We ran RPBE on r2SCAN geometries on one impact of a neutral 50 eV Ar atom on hydrogen-terminated silicon (111) surface with one H on each topmost atom (perpendicular incidence, target point 0.1 Å from the highest Si, line 0.10 Å from H lying 1.5 Å above the top and 0.10 Å from Si lying at the top, substrate at 0 K, snapshot at the projectile's force maximum) (remark: not checked against measurements; one trajectory, not a mean) and found that its potential energy (relative to the slab at rest and the projectile far away) is 12.96 eV.
When an O atom (bonded to 4 Zn; 3.24 Å from the defect) at an O vacancy (charge 0; the missing O was bonded to 4 Zn; nearest metals Zn at 1.6 Å, Zn at 1.7 Å, Zn at 1.8 Å, Zn at 1.8 Å and Ga at 3.5 Å) in amorphous indium gallium zinc oxide with an atomic ratio of In:Ga:Zn = 1:1:4 is calculated with DFT (r2SCAN) (remark: not checked against measurements; a learned potential made the glass; with the core hole its sign may differ), the initial-state O 1s binding-energy shift (relative to its element's mean in the defect-free film) is 0.12 eV and the initial-state O 1s binding-energy shift (relative to the same atom without the defect) is 0.07 eV.
When the 8-cation-layer unsupported (100) slab of polar Pmn2_1 HfO₂ (planes indexed using lattice constants 3.4, 5.1, 3.8 Å, after adsorption of 3 H₂O on each face of the 39 Å² cell) is calculated with LDA on r2SCAN+rVV10 geometries (remark: not checked against measurements; sensitive to the arrangement of H), the magnitude of the difference between its faces' vacuum levels is 0.00 eV.
When bulk BAs (F-43m) in which Zn substitutes for 3.12% of the B (N_Zn = 1.1×10²¹ cm⁻³) (periodic neutral impurities, r2SCAN lattice of the undoped host, spin-orbit coupling neglected) is calculated with DFT (r2SCAN) (remark: not checked against measurements), the Fermi level below the valence band edge (undoped host with as many holes in rigid bands) is 0.391 eV and the density of states at the Fermi level (undoped host with as many holes in rigid bands) is 4.7e+21 per eV per cm³.
We ran LAK on r2SCAN geometries on an O atom (bonded to 1 In, 1 Ga and 2 Zn; 3.47 Å from the defect) at an O vacancy (charge +2; the missing O was bonded to 1 Ga and 2 Zn; nearest metals Zn at 2.4 Å, Zn at 2.5 Å, Ga at 3.0 Å, Zn at 3.1 Å and Ga at 3.3 Å) in amorphous In-Ga-Zn oxide (In:Ga:Zn = 1:1:2) (remark: such values missed their lab check; a learned potential made the glass) and found that its quadrupole coupling C_Q of ¹⁷O is -2.36 MHz.
We ran PBE0-D3(BJ)/SMD//B3LYP-D4 on aqueous-phase scission of the tungsten–oxygen bond in WO₂(OH)-OWO₂OH (a molecular model for WO₃) by H₃PO₄ (3 additional explicit H₂O, etchant at 1 mol L⁻¹, path starting with binding of the new group at the metal center) (remark: this method missed its lab check; the change with temperature is unreliable; the metal has fewer neighbors than in many solids, so may react far more easily than its film; the metal may hold too few waters; ωB97M-V's barriers on metals are below measured ones; forms with a further bridge, which can be much lower, were left out) and found that its log10 of the Eyring rate per bond in s⁻¹ (80 °C, 1 mol/L of etchant) is 5.9 and its log10 of the Eyring rate per bond in s⁻¹ (160 °C, 1 mol/L of etchant) is 7.0.
We ran rev-vdW-DF2 on H substituting for one Pt atom at a depth of 2.3 Å in Pt(111) (including vacancy formation, with H sitting at the side of the vacancy) and found that its height of H above the clean surface's top atoms is -0.85 Å, its displacement of H from the lattice site is 1.46 Å, its distance from H to the nearest Pt is 1.81 Å, its Bader charge of H is 0.03 e and its largest displacement of a host atom is 0.12 Å.
We ran ωB97M-V//ωB97X-D3(BJ) on the gas-phase protolysis MgCp2 + HI → MgCpI + CpH (remark: this method missed its lab check on activation energies) and found that its activation enthalpy at 298 K (from separated reactants, singlet path) is 35.1 kJ/mol.
We ran DD-PBE0 on HSE06 geometries on the Ge_Hf defect in tetragonal hafnium silicate (I4₁/amd) (charge +1, spin 1/2, about C1 symmetry, nucleus: Hf with 8 O at 2.06 to 2.37 Å, 2.16 Å from the atom with the most spin) and found that its net spin on the atom (in its Voronoi cell) is -0.011 electrons.
We ran hybrid DFT (HSE06) on the (Na_Sr + Sc_Ti) complex in tetragonal strontium titanate (charge -1, spin 1/2, about C1 symmetry, nucleus: Ti with 6 O at 1.86 to 2.07 Å, 2.05 Å from the atom with the most spin) (remark: this charge is never the stable one; some of the distortion may be the host's own) and found that its isotropic ⁴⁷Ti hyperfine coupling a is 3.56 MHz, its axial ⁴⁷Ti hyperfine coupling b (A∥ = a + 2b) is -0.21 MHz, its quadrupole coupling eQVzz/h of ⁴⁷Ti is -30.1 MHz, its field-gradient asymmetry η is 0.32, its net spin on the atom (in its Voronoi cell) is -0.030 electrons and its net s spin on the atom (in its PAW sphere) is -0.002 electrons.
We ran ωB97M-V/SMD//B3LYP-D4 on the Si–N bond-breaking reaction of Si(NH₂)₂(OH)-NH₂ (a cluster representing silicon nitride) with F⁻ and NH₄⁺ in water (associative mechanism, 3 additional explicit waters, preformed etchant complex at 1 mol/L) (remark: this method missed its lab check) and found that its Gibbs energy of the reactant complex relative to the separated reactants (25 °C) is 11.7 kJ/mol, its Gibbs energy of the first transition state relative to the separated reactants (Si-F forms, 25 °C) is 30.2 kJ/mol, its Gibbs energy of the intermediate relative to the separated reactants (adduct, 25 °C) is -20.8 kJ/mol, its Gibbs energy of the second transition state relative to the separated reactants (Si-N breaks, 25 °C) is -0.6 kJ/mol and its Gibbs energy of the product complex relative to the separated reactants (25 °C) is -59.9 kJ/mol.
We ran rev-vdW-DF2 on Ir(EtCp)(chd) adsorbed on Ir(211) precovered with 7.7 NH per nm² (1.82 nm² cell, chd: 1,3-cyclohexadiene) (remark: this method missed its lab check on clean surfaces; an adsorbate's ring lies on the surface, and has nearly left its metal; it binds differently on the clean surface) and found that its change in adsorption energy from the clean surface (positive if weaker) is 3.03 eV.
When GaN(101̄0):OH,H (one OH per top Ga, one H per top N) with 6.1 OH nm⁻² → F (lateral cell area of 0.99 nm²) is calculated with HSE06//r2SCAN+rVV10, the shift of the vacuum level from the unmodified surface (against the potential deep in the slab) is 1.56 eV.
When fluorine substituting for oxygen in amorphous InGaZnO₄ generated with a cooling rate of 3 K/ps (host O site with Zn/In/Zn/In neighbours originally at 2.02/2.07/2.10/2.12 Å, EF at CB minimum, w.r.t. ½F₂ and ½O₂) is calculated with DD-PBE0 (remark: a learned potential made the glass; not checked against measurements; one site in one model; includes a lasting rearrangement of the glass), the formation energy (charge +1) is -0.73 eV.
When an O atom (neighbours Zn at 1.96 Å (which has 4 O), In at 2.12 Å (5 O), In at 2.20 Å (6 O), In at 2.24 Å (5 O)) in amorphous indium gallium zinc oxide with an atomic ratio of In:Ga:Zn = 4:1:1 (quenched configuration 5, free of defects, after an energy-lowering rearrangement, broadening width 1 eV, measured ZnO peak used as the energy calibration standard) is calculated with r2SCAN with a full core hole (remark: not checked against measurements; a learned potential made the glass), the peak cross-section of the O K-edge absorption (1st of 2 peaks) is 1.30 Mb and the peak cross-section of the O K-edge absorption (2nd of 2 peaks) is 0.61 Mb.
We ran harmonic transition-state theory on optB88-vdW//rev-vdW-DF2 on decomposition of adsorbed Rh(CH₂CHCH₂)(CO)₂ to adsorbed Rh(CH₂CHCH₂)(CO) and adsorbed CO on Rh(211) with 11.2 preadsorbed H atoms per nm² (simulation cell of 1.07 nm² in the surface plane) (remark: the same calculation in rev-vdW-DF2 missed its lab check on clean surfaces' barriers; may be too fast, as any rise to the separated fragments isn't counted) and found that its log10 of the forward rate constant in s⁻¹ (200 °C) is 10.6, its log10 of the forward rate constant in s⁻¹ (300 °C) is 11.0, its log10 of the forward rate constant in s⁻¹ (400 °C) is 11.3 and its log10 of the reaction probability per collision from the gas (300 °C, if the layer doesn't block it) is 0.0.
We ran r2SCAN+rVV10 on rev-vdW-DF2 geometries on an ordered monolayer of the phosphonic acid C12H24F3O3P (R-PO(OH)2 → RPO3H* + ½ H2, R = 12,12,12-trifluorododecyl) on (110) face of bare tantalum (packing density 3.72 molecules/nm², 2 per supercell) (remark: this kind of calculation missed its lab check; such changes were mostly too negative) and found that its change in work function on coating is -1.07 eV.
We ran PBE0-D3(BJ)/SMD//B3LYP-D4 on the aqueous reaction H3PO4 + Sc(OH)2(NHScF2(H2O))(H2O) → ScF2(OP(O)(OH)2)(H2O) + Sc(OH)2(NH2)(H2O) (1 M in pure H2O, no dissociation, no explicit solvent waters) (remark: checked against only a few measurements) and found that its Gibbs energy of reaction at 25 °C is -90.4 kJ/mol.
We ran r2SCAN + T-matrix and Boltzmann transport on Nb on Ga's site in beta-Ga2O3 (C2/m) (octahedral Ga site, charge +1, 1 unpaired electron, no free-carrier scattering, 1e20 defects/cm³) (remark: this method missed its lab check on dopants that give free carriers; leaves out scattering by the defect's spin or reorientation; the longest shear waves are probably too slow) and found that its mean phonon-defect scattering rate from the mass change alone (1 THz) is 0.0092 ns⁻¹.
We ran rev-vdW-DF2 on the reaction SiH3CH3* → CH3* + SiH3* on Si-terminated PtSi(011) (axes b < a < c) precovered with 3.8 CH3 per nm² (simulation cell of 1.58 nm² in the surface plane) (remark: not checked against measurements) and found that its reaction energy (each species adsorbed separately) is -1.25 eV.
When the gas-phase ligand exchange SiH2I2 + Al(N(CH3)2)3 → SiHI2N(CH3)2 + AlH(N(CH3)2)2 is calculated with ωB97X-D3(BJ), the reaction entropy at 298 K and 1 bar is 23.8 J/(mol K) and the zero-point contribution to the reaction enthalpy is -1.2 kJ/mol.
When the reaction 1/2 F2(g) → F(surface) on Nb(110) surface carrying 3.3 adsorbed fluorine atoms per nm², with no termination before adsorption (lateral cell area of 0.92 nm²) is calculated with r2SCAN+rVV10 (remark: this method missed its lab check), the mean reaction energy (from zero up to this coverage) is -5.15 eV and the mean reaction energy (from 1.1 per nm² up to this coverage) is -5.19 eV.
We ran rev-vdW-DF2 on the reaction CO* → C* + O* on Mo(110) precovered with 2.3 acac per nm² (1.75 nm² cell, acac: acetylacetonate) (remark: not checked against measurements; the layer has a lower arrangement that the search missed) and found that its reaction energy (each species adsorbed separately) is -1.83 eV.
We ran r2SCAN+rVV10 on the reaction Sn* + F* + iPrOH(g) → Sn(OiPr)* + HF(g) at a top Sn atom (originally bonded to 5 O and 1 F) on fluorinated rutile SnO₂(110) slab with 9.3 surface F per nm² (lateral cell area of 1.29 nm²) (remark: not checked against measurements; a state may be metastable; sensitive to the slab's thickness) and found that its reaction energy of the ligand's uptake is 0.11 eV.